First-principles data

1. tetragonal AlAu2LaSn [P4/nmm]: DFT (r2SCAN) plasma energy 4.76 eV, rms electron group velocity at EF 7.38 ×10⁵ m/s, electrical resistivity times electron MFP 17.2 ×10⁻¹⁶ Ω m², smallest principal plasma frequency 4.35 eV, max. plasma freq. 4.95 eV, resistivity–mean free path product along the best axis 15.6 ×10⁻¹⁶ Ω m²
2. Rb3YAc2S6 [C2/m]: r2SCAN+rVV10 hole effective mass at 2 degrees from the crystallographic a direction 1.6 m₀, effective hole mass parallel to b 1.8 m₀, effective mass of holes at 2° to the ab-plane normal 4.9 m₀
3. orthorhombic Er2PbSe4 [Pnma]: hybrid DFT (HSE06) (remark: 4f levels left out) calculated bandgap energy 2.6 eV
4. monoclinic AuS3Se2Y6 [C2/m]: DFT (r2SCAN) density of states at the Fermi energy including spin-orbit interaction 0.31 per eV per atom
5. tetragonal MnO7Sr3Ti [I4mm]: r2SCAN+U shifted to the HSE06 gap real part of the refractive index at 589 nm with the electric field perpendicular to c 2.45, nc(589 nm) 2.34
6. tetragonal Al2Fe2Hf2IrRh [P-4m2]: DFT (r2SCAN) average volume per atom 14 A^3/atom
7. CrMnSi2 [P21]: DFT (r2SCAN) Cr 3d PDOS per atom integrated over occupied states 5.4, centre of gravity of the occupied Cr 3d states with respect to the Fermi energy -2.12 eV, Mn 3d PDOS per atom integrated over occupied states 6.0, centre of gravity of the occupied Mn 3d states with respect to the Fermi energy -2.29 eV, Si 3p PDOS per atom integrated over occupied states 2.8, centre of gravity of the occupied Si 3p states with respect to the Fermi energy -4.42 eV
8. monoclinic Au8Ge2In3 [C2/m]: DFT (r2SCAN) Au 5d PDOS per atom integrated over occupied states 9.6, centre of gravity of the occupied Au 5d states with respect to the Fermi energy -4.63 eV, In 5s PDOS per atom integrated over occupied states 1.4, centre of gravity of the occupied In 5s states with respect to the Fermi energy -5.35 eV, In 5p PDOS per atom integrated over occupied states 2.0, centre of gravity of the occupied In 5p states with respect to the Fermi energy -3.90 eV